First-principles data

NiPtGeSi (Pm, monoclinic), neutral Ni-on-Ge antisite defect (Ni_{Ge}) (8-fold site), 32-atom cell, from the pure elements | MACE-MPA-0 (machine-learned potential) | defect formation energy: 0.8 eV
ZnCs3Br5 (I4/mcm, tetragonal), Al atom occupying a Zn lattice site (Al_{Zn}), 1 in 4 | PBEsol | computed maximum gap around the Fermi energy: 2.962 eV | computed highest occupied to lowest unoccupied eigenvalue gap: 0.235 eV
CdI2-type HfS2, sheet, 2 layers | r2SCAN+rVV10 | ionization potential (IP): 6.7 eV
Mo4Se5S3 (Cm, monoclinic) | r2SCAN+D3(BJ) | cell length a: 26.21 angstrom | b-axis lattice constant: 3.251 angstrom | unit-cell edge length c: 5.622 angstrom
In5AlPAs5 (P1), neutral P-on-In antisite (site 3 of 5), 24-atom cell | PBEsol | computed highest occupied to lowest unoccupied eigenvalue gap: 0.000 eV
SnHfO4 (Cmmm, orthorhombic) | PBE | one-third of the trace of the high-frequency dielectric tensor: 4.526 | long-wavelength index of refraction (isotropic average): 2.127
TiGeO4 (Cmmm, orthorhombic), (0 1 0) facet, 6.4 Å film | MACE-MPA-0+D3(BJ) (machine-learned potential) | γ_surf: 0.9 J/m²
Ni2PtPdGe2Si2 (Pm, monoclinic) | PBEsol | density of states within about 0.4 eV of the Fermi energy: 0.291 states/eV per atom | energy of mixing ΔE_mix (reference states: PdNiGeSi and PtNiGeSi, both in space group Pmn21): -0.360 meV/atom
Al2In6P6SbAs (Cm, monoclinic) | PBEsol (remark: doubtful) | hole effective mass (harmonic mean over directions): 0.151 m_0
CoNi2Cu2 (I4/mmm) | PBEsol | density of states within about 0.2 eV of the Fermi energy: 0.741 states/eV per atom | near-E_F spin polarization: -53.05 % | largest on-site spin moment: 1.646 μ_B
AgBaAs (P63/mmc, hexagonal), (11-20) facet, 11.4 Å film | LDA | WF: 3.7 eV
MoSeTe (P-6m2, hexagonal), Sb atom occupying a Mo lattice site (Sb_{Mo}) (next to 6 Te), 1 in 8 | rev-vdW-DF2 (remark: doubtful) | substitution energy: 3.0 eV